Computed values

Boltzmann equation in r²SCAN+U predicts that Zn10Ni3O16 (C2/m) (temperature: 450) has a mean lattice thermal conductivity at 450 K by the Boltzmann equation in r2SCAN+U of 1.67 W/(m K), a lattice thermal conductivity in its worst direction at 450 K by the Boltzmann equation in r2SCAN+U of 1.39 W/(m K), a ratio of the best direction's lattice thermal conductivity to the worst's at 450 K by the Boltzmann equation in r2SCAN+U of 1.45, a mean width of the phonons, as a share of their frequency, at 450 K by the Boltzmann equation in r2SCAN+U of 6.48 % and a share of the lattice thermal conductivity that is tunnelling between modes at 450 K by the Boltzmann equation in r2SCAN+U of 53.08 %.